Calculated properties

Task: estimate the r2SCAN result for orthorhombic IrSnO4 in Cmmm.
Answer: solar energy absorption of an opaque layer 79 %, VLT (10 nm film) 89 % and mean imaginary part of the interband dielectric function from 800 to 2500 nm 4.4

Task: estimate the r²SCAN shifted to the HSE06 gap result for monoclinic MgBiBaF7 in P21/c.
Answer: direct optical absorption onset E_onset at 1 μm⁻¹ 6.94 eV, theoretical excess of the optical onset over the energy gap 0.07 eV, direct optical absorption onset E_onset at 10 μm⁻¹ 7.03 eV, absorption coefficient at 589 nm from direct transitions 0.00 per μm and ideal PCE at 0.5 μm absorber thickness (direct transitions only) 0.0 %